PBEsol predicts that tetragonal LiAlSiSe4 [I-4] has a ΔH_f of -0.77 eV/atom.
PBEsol gives tetragonal Fe2Co2PtNi [P4/mmm] a computed electronic band gap of 0.00 eV.
rSCAN gives TlTaF6 [R-3m] a computed direct band gap of 5.415 eV.
HSE06+BSE gives rhombohedral RbK2LaBr6 [R3] (remark: doubtful) a lowest direct exciton binding energy of 2.024 eV, an energy of the lowest optically active exciton of 3.801 eV and a refractive index n at 589 nm with electron-hole interaction of 1.799.